DFT results

HF + SiCl₃(OH) reaction yielding HCl + SiFCl₂(OH) in water, un-ionized molecules at 1 M in pure water, without explicit solvation by LC-ωPBE-D3(BJ)/SMD//B3LYP-D4 (remark: checked against only a few measurements; the continuum hydrates HF too weakly) => Gibbs energy of reaction at 25 °C -40.3 kJ/mol